Calculated properties

According to DFT-LDA, the point defect Pb_Co in KCoO2 (Cmme) (site fraction 1/8) has a computed E_LUMO − E_HOMO of 0.029 eV.